Simulation summary

Formula	Symmetry	Method	Remark	Energy of formation [eV per atom]
monoclinic BrClFrK	P2/m	PET-MAD-S 1.6 (machine-learned potential)	-	-2.07
TlK2InCl4	P2/m	r2SCAN+rVV10	-	-1.66
rhombohedral BaTaP2 (barium tantalum phosphide)	R-3m	OFR2	-	-0.87
hexagonal AsNTi3	P63/mmc	AM05	doubtful: it includes the strain energy of another functional's geometry	-0.99
rhombohedral GeO6TiZn2	R3	r2SCAN	-	-2.17
cubic Ni-Co-Ga compound Ni2CoGa	F-43m	RPA@PBEsol	doubtful: it includes the strain energy of another functional's geometry	-0.18
tetragonal Sr-Au-Al compound Sr2AuAl7	P-4m2	r2SCAN	-	-0.37
monoclinic Al2GaInN3P	Pm	r2SCAN	-	-0.56
CdSnO3	C2/m	vdW-DF-cx	doubtful: it includes the strain energy of another functional's geometry	-1.48
hexagonal La-Ir-Pt compound LaIr3Pt2	P6/mmm	PBEsol	-	-0.46
monoclinic Ca5S3SeTe	Cm	rev-vdW-DF2	doubtful: it includes the strain energy of another functional's geometry	-2.10
rhombohedral GaIn3N3Sb	R3m	r2SCAN+SOC	-	0.02